- PtCu<sub>2</sub>Ag (space group Ama2, orthorhombic): GGA-PBEsol elastic Debye temperature 259.7 K
- Zn<sub>2</sub>MgS<sub>2</sub>Se (space group Imm2, orthorhombic): GGA-PBEsol lowest optical phonon at the zone centre (negative if imaginary) 70.32 cm⁻¹, mean electronic relative permittivity 5.703, mean lattice thermal conductivity at 300 K 12.60 W/(m K), mean lattice thermal conductivity at 300 K with a single isotope of each element 13.17 W/(m K), long-wavelength refractive index (mean over directions) 2.388
- ordered Ca<sub>0.5</sub>Sr<sub>0.5</sub>SbAs (space group Pm, monoclinic): TM (remark: doubtful: it includes the strain energy of another functional's geometry) energy of formation -0.77 eV/atom
- AlIrBe<sub>4</sub> (space group F-43m, cubic): GGA-PBEsol (remark: doubtful) mean electronic relative permittivity 17.75, long-wavelength refractive index (mean over directions) 4.213
- ordered Cs<sub>0.5</sub>K<sub>0.5</sub>MgSb (space group P4mm, tetragonal): ωB97X computed band gap 5.44 eV
- Ba2ZnO2Br2 (space group C2/m): GGA-PBEsol volume 24.1 Å³/atom
- AuPdNb<sub>6</sub> (space group Pm-3, cubic): HSE computed band gap 0.00 eV
- CsAgPbF6 (space group P312): r²SCAN static permittivity 6.3